Computed values

r2SCAN+rVV10 predicts that Co(0001) on Bi2O3(−101) (bismite structure) (remark: this method failed its lab check) has a work of interfacial separation per unit area of 1.10 J m-2, a W_adh (upper limit 2 × metal surface energy) of 1.10 J m-2 and a wetting angle θ of 125 degrees.
r2SCAN+rVV10 predicts that monoclinic Pb2O3(100)/cubic PbTe(110) has an interface separation energy of 0.44 J m-2, a shortest nearest-neighbor distance across the interface of 2.32 angstrom and a potential step due to the interface dipole of -0.64 eV.
r2SCAN+rVV10 predicts that Fm-3m GeTe(110) on Cmcm AgCuS(010) has an interface separation energy of 0.46 J m-2 and a shortest nearest-neighbor distance across the interface of 2.45 angstrom.
r2SCAN+rVV10 predicts that rhombohedral CaCN2(11-20)/tetragonal GdVO4(100) has an interface separation energy of 0.83 J m-2, a shortest nearest-neighbor distance across the interface of 2.34 angstrom and a potential step due to the interface dipole of -0.83 eV.
r²SCAN predicts that W3La on a-HfO2 (remark: a learned potential made the glass) has a workfunction of the detached gate metal of 2.698 eV and an unrelaxed W_ad of 2.694 J m-2.
r2SCAN+rVV10 predicts that hexagonal WS2(0001)/cubic CeO2(111) has an interface separation energy of 0.35 J m-2, a shortest nearest-neighbor distance across the interface of 3.03 angstrom and a potential step due to the interface dipole of -0.01 eV.
r2SCAN+rVV10 gives ZrSiO4(101) covered by Ni(001) a vertical distance across the interface of 1.90 angstrom.
r2SCAN+rVV10 predicts that orthorhombic ScAlO3(001)/cubic CuI(110) has an interface separation energy of 0.52 J m-2, a shortest nearest-neighbor distance across the interface of 1.91 angstrom and a potential step due to the interface dipole of -0.09 eV.
r2SCAN with HSE06 band edges gives TiIr3 deposited on Si(111) (remark: this method failed its lab check) a Schottky barrier Φ_n of 0.55 eV and a Schottky barrier Φ_p of 0.57 eV.
r²SCAN predicts that Hf2Si deposited on Si(110), with interfacial Y has an interfacial energy of 0.53 J m-2.
r2SCAN+rVV10 gives tetragonal Sn(101)/trigonal La2O3(0001) (remark: this method failed a lab check: work of separation) an interface separation energy of 0.59 J m-2.
r²SCAN predicts that Ti2Ga on InAs(001) has an interfacial energy of 0.07 J m-2.
r2SCAN+rVV10 with HSE06 band edges predicts that the trigonal Ge2Sb2Te5(0001)/trigonal CaCd2As2(0001) heterointerface has a valence band offset ΔE_v (positive if lower in CaCd2As2) of -0.27 eV and a conduction band offset ΔE_c (positive if lower in CaCd2As2) of -0.84 eV.
r²SCAN gives LaPd3 on InGaP2(110) an interfacial energy of -0.15 J m-2.
r2SCAN with hybrid band edges gives the a-Tb2O3/GaN interface (remark: a learned potential made the glass; 4f levels left out) a valence band offset ΔE_v (positive if lower in Tb2O3) of 1.09 eV.
r2SCAN+rVV10 predicts that cubic ZrCoBi(110)/cubic La2Hf2O7(110) has an interface separation energy of 1.00 J m-2, a shortest nearest-neighbor distance across the interface of 2.03 angstrom and a potential step due to the interface dipole of 1.29 eV.